Computed values

Y6VO12 (R-3), neutral Li interstitial, 38-atom cell by HSE06 → N(E) within ~0.4 eV of E_F 0.206 states/eV per atom, spin polarisation near the Fermi level -48.65 %, total magnetic moment per cell 1 Bohr magnetons, largest local magnetic moment (spin contribution) 0.144 Bohr magnetons
Ti4AuN3 (P63/mmc, No. 194) by MS-PBEl → N(E) within ~0.4 eV of E_F 0.440 states/eV per atom
K2LaRuO6 (Fm-3m), neutral O vacancy, 30-atom cell by optB86b-vdW → N(E) within ~0.4 eV of E_F 0.566 states/eV per atom
La2AlSi (Pmc21, No. 26), Pb at the Si position, substituted fraction x = 1/8 by HSE06 → N(E) within ~0.4 eV of E_F 0.709 states/eV per atom
Sc9HfAl2 (P4/mmm, No. 123) by PBEsol → N(E) within ~0.4 eV of E_F 1.275 states/eV per atom
MnPdCu4 (F-43m, No. 216) by LDA → N(E) within ~0.4 eV of E_F 0.507 states/eV per atom, spin polarisation near the Fermi level -20.19 %, largest local magnetic moment (spin contribution) 3.697 Bohr magnetons
La3FeGa3Ge2 (P31m), neutral La interstitial, 27-atom cell by r²SCAN+rVV10 → N(E) within ~0.4 eV of E_F 0.485 states/eV per atom
Mg5PbNb2Ir8 (Cmmm), middle pair by LDA (remark: doubtful: the average over energy may be far from the value at the Fermi level itself, and can even change the other way) → N(E) within ~0.4 eV of E_F 0.417 states/eV per atom
YScCu (I4mm, No. 107), neutral Y on the Cu site, calculated in a cell of 27 atoms by PBEsol → N(E) within ~0.4 eV of E_F 1.202 states/eV per atom
Ca3Cu2O4Cl2 (I4/mmm, No. 139) by LAK → N(E) within ~0.4 eV of E_F 0.142 states/eV per atom
TiVNi2Si3Ge (C2/m, No. 12) by r2SCAN → N(E) within ~0.4 eV of E_F 0.566 states/eV per atom
AgIn4 (I4/mmm, No. 139), neutral C interstitial, calculated in a cell of 25 atoms by r2SCAN (remark: doubtful) → N(E) within ~0.4 eV of E_F 0.366 states/eV per atom
Pt2Ge (P31m) by BLYP (remark: doubtful) → N(E) within ~0.4 eV of E_F 0.220 states/eV per atom
AuCu5Sn3Bi3 (P3m1, No. 156), neutral missing Sn atom (site 2 of 3), calculated in a cell of 36 atoms by r2SCAN → N(E) within ~0.4 eV of E_F 0.374 states/eV per atom
WIrO6 (Fm-3m, No. 225) by LDA → N(E) within ~0.4 eV of E_F 0.510 states/eV per atom
Rb2LiHgF6 (Fm-3m) by LDA → N(E) within ~0.4 eV of E_F 0.457 states/eV per atom, Voigt–Reuss–Hill shear modulus 28.07 GPa, Young's modulus (Voigt–Reuss–Hill average) 73.16 GPa, C11 100.5 GPa, C12 42.76 GPa, C44 27.55 GPa
VRuCoPt (Pmmm, No. 47), neutral Pt on the vanadium site, calculated in a cell of 32 atoms by HSE06 → N(E) within ~0.4 eV of E_F 0.503 states/eV per atom
W2Cr2CN3 (P-6m2, No. 187), Mo at the W position, 12.5% Mo-doped by PBEsol → N(E) within ~0.4 eV of E_F 0.546 states/eV per atom
NbNi3Se4 (P-43m) by PBEsol (remark: doubtful: the moment doesn't fit the electron count, so bands are partly filled on this k-mesh) → N(E) within ~0.4 eV of E_F 0.861 states/eV per atom, spin polarisation near the Fermi level -1.42 %, largest local magnetic moment (spin contribution) 0.073 Bohr magnetons
Rh2Cu3Ni3Pd4 (I4/mmm, No. 139) by BEEF-vdW → N(E) within ~0.4 eV of E_F 1.105 states/eV per atom, spin polarisation near the Fermi level -25.19 %, largest local magnetic moment (spin contribution) 0.726 Bohr magnetons
YRuGa (P-6m2, No. 187), neutral Ga on the Y site, calculated in a cell of 36 atoms by PBEsol → N(E) within ~0.4 eV of E_F 0.644 states/eV per atom
WPt9Cu2 (P4/mmm, No. 123), Fe at the Cu position, substituted fraction x = 1/8 by r²SCAN+rVV10 → N(E) within ~0.4 eV of E_F 0.821 states/eV per atom, spin polarisation near the Fermi level -0.13 %, largest local magnetic moment (spin contribution) 3.610 Bohr magnetons
Y3Rh4In7 (P-1), neutral Y-on-Rh antisite (9-fold site), 28-atom cell by HSE12 → N(E) within ~0.4 eV of E_F 0.363 states/eV per atom
Mg2Pt3Ga2 (R-3m, No. 166), Al at the Ga position, substituted fraction x = 1/14 by TM → N(E) within ~0.4 eV of E_F 0.245 states/eV per atom
Ta3S4 (P63/m, No. 176) by r2SCAN → N(E) within ~0.4 eV of E_F 0.373 states/eV per atom
Fe2TlS2 (I4/mmm, No. 139) by TM → N(E) within ~0.4 eV of E_F 0.478 states/eV per atom
MnFeCu2Te4 (P-42m, No. 111) by N12 (remark: not the ground state) → N(E) within ~0.4 eV of E_F 0.757 states/eV per atom, spin polarisation near the Fermi level -2.64 %, largest local magnetic moment (spin contribution) 2.813 Bohr magnetons, MCA energy (positive for easy-axis anisotropy) 0.453 meV atom⁻¹, MAE per unit volume (positive for easy-axis anisotropy) 3.201 MJ/m³, orbital magnetic moment μ_L of the most magnetic species 0.081 Bohr magnetons
C54 TiSi2 (Fddd), Ag substituting for Ti, 1 in 12 by PBEsol → N(E) within ~0.4 eV of E_F 0.368 states/eV per atom
MnCo2Al (P4/mmm), neutral Co-on-Al antisite, 32-atom cell by HSEsol (remark: doubtful: the cells may be in different spin or electronic states, so their differences needn't come from the stated change) → N(E) within ~0.4 eV of E_F 0.298 states/eV per atom, spin polarisation near the Fermi level -5.97 %, total magnetic moment per cell 51.74 Bohr magnetons, largest local magnetic moment (spin contribution) 3.594 Bohr magnetons
YScZn6 (P4/mmm), neutral Zn vacancy (next to 2 Sc, 4 Y and 8 Zn), 32-atom cell by BLYP → N(E) within ~0.4 eV of E_F 0.346 states/eV per atom
LaMo2Si2C (P4/mmm, No. 123), Al at the Si position, substituted fraction x = 1/8 by HSE06 → N(E) within ~0.4 eV of E_F 0.343 states/eV per atom
Hf3NbAl8 (Cm, No. 8), Zn at the Al position (site 2 of 4), substituted fraction x = 1/24 by OFR2 → N(E) within ~0.4 eV of E_F 0.378 states/eV per atom